hexagonal CuCaP (P63/mmc, No. 194), copper-on-calcium antisite (CuCa) by HSE06 hybrid DFT => acceptor ionization energy (-/0) 0.01 eV, trap depth E_c − E_t (-/0) 0.40 eV
rhombohedral PtO2N2 (R-3m, No. 166), hydrogen interstitial (H_{i}) by r2SCAN+rVV10 with HSE06 band edges => trap level E_t − E_v (0/+) 2.17 eV, donor ionization energy (0/+) 1.18 eV, acceptor ionization energy (-/0) 2.43 eV, trap depth E_c − E_t (-/0) 0.92 eV